Simulation summary

| Crystal | Case | Functional | Remark | Result |
|---|---|---|---|---|
| Ta at the coincidence interface of W(001) with TiN(001) | one solute atom per 0.80 nm², matched at 8:9 surface cells, rotated by 45°, TiN strained by -0.2% and -0.2% | r²SCAN | not checked against measurements; an idealized interface, with no sites tried inside the TiN | ΔE_seg^s, bulk W substitutional site → W fracture surface (negative if segregation is favored) -0.60 eV |
| W on Si sites at the (211) twin boundary in C11b MoSi2 | solute at its minimum-energy site, area per solute 0.85 nm² | r²SCAN | - | nearest Si neighbor distance of the W solute 2.62 Å; nearest Mo neighbor distance of the W solute 2.65 Å; QTAIM charge of the W solute 0.39 e; Hirshfeld magnetic moment of the W solute 0.00 μ_B; Voronoi atomic volume of segregated W 15.3 Å3 |